According to r²SCAN with spin–orbit coupling, holes in monoclinic ordered SnSe0.2S0.8 (C2/m, #12) (remark: The undoped crystal's own electrons and holes change the coefficient by 10 μV/K or more up to 10¹⁹ per cm³ at 300 K, up to 10²⁰ at 600 K and up to 10²⁰ at 900 K, and the second set's often at heavier doping and lower temperature too. Those values, of which some even have their sign reversed, hang on the gap, and on giving electrons and holes the same relaxation time. r2SCAN usually makes a gap too narrow. HSE06 gives these bands a gap of 0.13 eV) has a peak thermoelectric power factor per relaxation time at 600 K of 58 ×10¹⁰ W/(m K² s) and a peak thermoelectric power factor per relaxation time at 900 K of 100 ×10¹⁰ W/(m K² s). According to HSE06 with spin–orbit coupling, electrons in Ca2BN2Cl (Pnma) has a peak thermoelectric power factor per relaxation time at 900 K for a thermopower magnitude of 100 μV/K or more of 15 ×10¹⁰ W/(m K² s).